Formula & Space group & Theory & Remark & ΔH$_{f}$ [eV/atom] \\
\hline
Y$_{3}$Sc$_{2}$InN$_{6}$ & Cmmm, orthorhombic & r²SCAN & - & -1.63 \\
ZrB$_{12}$ & Fm-3m, cubic & PET-OMat-S (machine-learned potential) & - & -0.21 \\
Ru$_{3}$OsTe$_{4}$Se$_{4}$ & C2/m, monoclinic & PET-MAD-S 1.6 (machine-learned potential) & - & -0.34 \\
Fe$_{3}$As & Pm-3m, cubic & LDA & doubtful & -0.04 \\
Zr$_{2}$NbIn & P4/mmm, tetragonal & GGA-PBEsol & - & -0.20 \\
Sr2IrCdIn & Cm & r²SCAN & - & -0.39 \\
LaInO & P4/nmm, tetragonal & r²SCAN+D4 & - & -2.31 \\
Ir$_{2}$RhS$_{8}$ & P-1, triclinic & LDA & doubtful: it includes the strain energy of another functional's geometry & -0.73 \\
CdHg$_{3}$S$_{3}$Se & Amm2, orthorhombic & optB88-vdW & doubtful: it includes the strain energy of another functional's geometry & -0.44 \\
HfZrNi$_{4}$Cu$_{6}$ & Immm, orthorhombic & GGA-PBEsol & - & -0.19 \\
ZrTi$_{2}$SnSe$_{8}$ & P2, monoclinic & MS1 & doubtful: it includes the strain energy of another functional's geometry & -0.97 \\
Y$_{4}$CoAg & C2/c, monoclinic & r²SCAN & doubtful: it includes the strain energy of another functional's geometry & -0.14 \\
Cs$_{2}$InBr$_{3}$Cl$_{2}$ & Cm, monoclinic & WC & doubtful: it includes the strain energy of another functional's geometry & -1.55 \\
MgAg2GeSe4 & I-4 & optB86b-vdW & doubtful: it includes the strain energy of another functional's geometry & -0.41 \\
Cd$_{5}$S$_{3}$Te$_{2}$ & Imm2, orthorhombic & GGA-PBEsol & - & -0.51 \\
HgTeCl & P-1, triclinic & rVV10 & - & -0.42 \\
BaMg & P4/mmm & LDA & - & -0.11 \\
CsK$_{2}$At$_{3}$ & P-3m1, trigonal & r²SCAN+D3(BJ)-ATM+SOC & doubtful: it includes the strain energy of another functional's geometry & -1.42 \\
ZrTiSn & I4/mmm, tetragonal & r²SCAN & doubtful & -0.53 \\
Ba$_{4}$Bi$_{2}$S & I4/mmm, tetragonal & r²SCAN+SOC & - & -1.44 \\
V$_{3}$Mo$_{5}$N$_{8}$ & P-6m2, hexagonal & GGA-PBEsol & - & -0.85 \\
Sr$_{2}$Ni$_{3}$ & P-3m1, trigonal & GGA-PBEsol & - & -0.08 \\
Sc$_{2}$CuS & Cmcm, orthorhombic & r²SCAN & - & -1.23 \\
Mn$_{3}$Fe & P6$_{3}$/mmc, hexagonal & r²SCAN & - & 0.51 \\